Calculations on EtCp-covered Ru(10-15) (1.35 nm² cell) with rev-vdW-DF2 (remark: not checked against measurements; a forced packing, past saturation) yield an integral formation energy per adsorbate at 3.7 nm⁻², CH4(g)/H2(g) references of 5.38 eV and an integral formation energy per adsorbate at 4.4 nm⁻², CH4(g)/H2(g) references of 5.94 eV.
Calculations on SiH on Rh(111) (1.01 nm² cell) with RPBE//rev-vdW-DF2 (remark: lies above a mixture of thinner and denser layers in rev-vdW-DF2) yield an integral formation energy per adsorbate at 13.9 nm⁻², SiH4(g)/H2(g) references of -0.71 eV.
Calculations on an adlayer of atomic Ir on Ir(211) (1.09 nm² cell) with rev-vdW-DF2 (remark: not checked against measurements) yield an integral formation energy per adsorbate at 0.9 nm⁻², Ir(s) reference of 0.52 eV, an integral formation energy per adsorbate at 5.5 nm⁻², Ir(s) reference of 0.03 eV, an integral formation energy per adsorbate at 11.0 nm⁻², Ir(s) reference of 0.04 eV, an integral formation energy per adsorbate at 16.4 nm⁻², Ir(s) reference of 0.03 eV and an integral formation energy per adsorbate at 18.3 nm⁻², Ir(s) reference of 0.28 eV.
With rev-vdW-DF2, we obtain for an overlayer of F atoms on the mixed Mo/Si termination of tetragonal MoSi2(110) (1.25 nm² cell) (remark: not checked against measurements) an E_f per adsorbate at 0.8 nm⁻² (average, referenced to F2(g)) of -3.72 eV, an E_f per adsorbate at 2.4 nm⁻² (average, referenced to F2(g)) of -3.69 eV, an E_f per adsorbate at 5.6 nm⁻² (average, referenced to F2(g)) of -3.63 eV, an E_f per adsorbate at 8.0 nm⁻² (average, referenced to F2(g)) of -3.58 eV and an E_f per adsorbate at 15.2 nm⁻² (average, referenced to F2(g)) of -3.26 eV.
Calculations on SiF on Mo(321) (1.11 nm² cell) with RPBE//rev-vdW-DF2 yield an adlayer formation energy per adsorbate at 11.7 nm⁻², from HF(g), SiH4(g) and H2(g) of -1.85 eV.
With rev-vdW-DF2, we obtain for an adlayer of CHC on Si-terminated HfSi(210) (axes b < c < a) (1.07 nm² cell) (remark: not checked against measurements) an integral formation energy per adsorbate at 0.9 nm⁻², CH4(g)/H2(g) references of 2.87 eV, an integral formation energy per adsorbate at 1.9 nm⁻², CH4(g)/H2(g) references of 2.89 eV, an integral formation energy per adsorbate at 2.8 nm⁻², CH4(g)/H2(g) references of 2.88 eV, an integral formation energy per adsorbate at 3.7 nm⁻², CH4(g)/H2(g) references of 2.90 eV, an integral formation energy per adsorbate at 4.7 nm⁻², CH4(g)/H2(g) references of 3.05 eV and an integral formation energy per adsorbate at 5.6 nm⁻², CH4(g)/H2(g) references of 3.12 eV.
Calculations on O-covered RhAl(110) surface with Al/Rh termination (atomic O adlayer) (1.01 nm² cell) with optB88-vdW//rev-vdW-DF2 (remark: not checked against measurements) yield an E_f per adsorbate at 1.0 nm⁻² (average, referenced to O2(g)) of -3.11 eV, an E_f per adsorbate at 4.0 nm⁻² (average, referenced to O2(g)) of -3.32 eV, an E_f per adsorbate at 5.9 nm⁻² (average, referenced to O2(g)) of -3.23 eV and an E_f per adsorbate at 7.9 nm⁻² (average, referenced to O2(g)) of -3.19 eV.
With RPBE//rev-vdW-DF2, we obtain for Co/Si-terminated CoSi2(110) with an adlayer of Si atoms (1.21 nm² cell) (remark: not checked against measurements; lies above a mixture of thinner and denser layers in rev-vdW-DF2) an integral formation energy per adsorbate at 2.5 nm⁻², SiH4(g)/H2(g) references of -0.06 eV, an integral formation energy per adsorbate at 4.9 nm⁻², SiH4(g)/H2(g) references of -0.11 eV, an integral formation energy per adsorbate at 7.4 nm⁻², SiH4(g)/H2(g) references of -0.06 eV and an integral formation energy per adsorbate at 9.9 nm⁻², SiH4(g)/H2(g) references of -0.07 eV.